DFT-PBEsol run on Hf2WCo3AlGe2 (space group Pm) finished: Hf-site bond length averaged over the 15 nearest neighbours = 2.929 Å